Calculated properties

* Na3LiPu2Se6 (No. 12): r2SCAN+rVV10 field gradient Vzz (Li) 0.02 ×10²¹ V/m², field gradient's asymmetry (Li) 0.34, quadrupole coupling size (Li) 0.019 MHz, highest NQR line (Li) 0.010 MHz
* Ba7Ge3N2 (No. 65): r2SCAN field gradient Vzz (N) 0.10 ×10²¹ V/m², field gradient's asymmetry (N) 0.26, quadrupole coupling size (N) 0.051 MHz, highest NQR line (N) 0.041 MHz
* Rb4PbP2Se8 (No. 72): r2SCAN+rVV10 field gradient Vzz (Pb) -9.97 ×10²¹ V/m², field gradient's asymmetry (Pb) 0.31, field gradient Vzz (P) 1.13 ×10²¹ V/m², field gradient's asymmetry (P) 0.27
* CoMn2O6 (No. 64): r2SCAN+U+rVV10 field gradient Vzz (Co) 12.3 ×10²¹ V/m², field gradient's asymmetry (Co) 0.06, quadrupole coupling size (Co) 125 MHz, highest NQR line (Co) 26.7 MHz, field gradient Vzz (Mn) 2.28 ×10²¹ V/m², field gradient's asymmetry (Mn) 0.02
* CsYBe2Cl8 (No. 148): r2SCAN+rVV10 field gradient Vzz (Be) -0.38 ×10²¹ V/m², field gradient's asymmetry (Be) 0.00, quadrupole coupling size (Be) 0.482 MHz, highest NQR line (Be) 0.241 MHz
* LaScC (Pmmn): r2SCAN+rVV10 field gradient Vzz (La) -13.5 ×10²¹ V/m², field gradient's asymmetry (La) 0.42, quadrupole coupling size (La) 67.0 MHz, highest NQR line (La) 14.1 MHz, field gradient Vzz (Sc) -5.99 ×10²¹ V/m², field gradient's asymmetry (Sc) 0.24
* AgBi2SbS5 (No. 36): r2SCAN+rVV10 field gradient Vzz (Ag) -10.7 ×10²¹ V/m², field gradient's asymmetry (Ag) 0.74, field gradient Vzz (Sb) -16.4 ×10²¹ V/m², field gradient's asymmetry (Sb) 0.16, quadrupole coupling size (Sb) 215 MHz, highest NQR line (Sb) 64.2 MHz
* YCo2Al9 (No. 191): r2SCAN field gradient Vzz (Y) -3.50 ×10²¹ V/m², field gradient's asymmetry (Y) 0.00, field gradient Vzz (Co) -2.19 ×10²¹ V/m², field gradient's asymmetry (Co) 0.00, quadrupole coupling size (Co) 22.2 MHz, highest NQR line (Co) 4.77 MHz
* MnPt6Al (P4/mmm): r2SCAN field gradient Vzz (Mn) 0.11 ×10²¹ V/m², field gradient's asymmetry (Mn) 0.00, quadrupole coupling size (Mn) 0.878 MHz, highest NQR line (Mn) 0.263 MHz, field gradient Vzz (Al) -0.19 ×10²¹ V/m², field gradient's asymmetry (Al) 0.00
* TlCaBiO4 (No. 74): r2SCAN field gradient Vzz (Tl) -8.79 ×10²¹ V/m², field gradient's asymmetry (Tl) 0.35, field gradient Vzz (Ca) -0.21 ×10²¹ V/m², field gradient's asymmetry (Ca) 0.84, quadrupole coupling size (Ca) 0.209 MHz, highest NQR line (Ca) 0.041 MHz
* BaCaB12 (Fm-3m): r2SCAN field gradient Vzz (Ba) 0.00 ×10²¹ V/m², field gradient Vzz (Ca) 0.00 ×10²¹ V/m², field gradient Vzz (B) -1.07 ×10²¹ V/m², field gradient's asymmetry (B) 0.07, quadrupole coupling size (B) 1.05 MHz, highest NQR line (B) 0.526 MHz
* BaSrAuGeSi2 (Fmmm): r2SCAN field gradient Vzz (Ba) -3.65 ×10²¹ V/m², field gradient's asymmetry (Ba) 0.43, quadrupole coupling size (Ba) 20.8 MHz, highest NQR line (Ba) 10.7 MHz, field gradient Vzz (Sr) -1.81 ×10²¹ V/m², field gradient's asymmetry (Sr) 0.12